Crystal, Case, Method, Remark, Core-level Zn 2p binding-energy shift (relative to its element's mean in the defect-free film) [eV]
a-InGaZnO4 obtained at a quenching rate of 3 K ps⁻¹, "Zn atom (neighbours O at 1.87, 1.89 and 1.97 Å; nearest metal Ga at 2.95 Å; 2.3 Å from the defect) at an O vacancy (charge +2; the missing O was bonded to 1 In, 1 Ga and 1 Zn; nearest metals Zn at 2.3 Å, Zn at 2.8 Å, Ga at 3.0 Å, Ga at 3.0 Å and In at 3.2 Å)", HSE06 ΔSCF on r2SCAN geometries, "not checked against measurements; a learned potential made the glass; without the cell's charged background, about 0.2 eV higher per unit of positive charge", 1.26